Calculated properties

Crystal	Symmetry	Functional	Magnetic moment [Bohr magnetons per atom]
orthorhombic MgInN	P2221	DFT-r2SCAN	0.00
orthorhombic Ga3SbAs2	C2221	r²SCAN+rVV10	0.00
monoclinic Mn3FeGe3	C2/m	DFT-r2SCAN	1.63
triclinic Cu5Te2F	P1	r²SCAN+rVV10	0.01
monoclinic Bi3Sb5Te3Se9	P21/m	r²SCAN+rVV10	0.00
GeIrO3	Pm	DFT-r2SCAN	0.00
rhombohedral Bi2MnTe4	R-3m	r²SCAN+rVV10	0.00
V2B2O5	P21/c	r²SCAN+U	0.00